crystal  functional  total energy change from the initial state [eV]
Si: the Si(001) surface with 1 Cl, 1 Ge and 3 Si added, structure 0ec2cb  Ours   (PBEsol)  -0.13